First-principles data

Crystal	System	Method	Remark	Overall reaction energy per atom removed [eV]
5-coordinate surface site on α-AlF$_{3}$(01$\bar{1}$2)	reaction Al* + 3 F* + 2 pyridine(g) → Al vacancy + AlF3(py)2(g) (py = pyridine) at a top Al atom (originally bonded to 5 F), 1.92 nm² cell	rev-vdW-DF2//r2SCAN+rVV10	not checked against measurements	2.16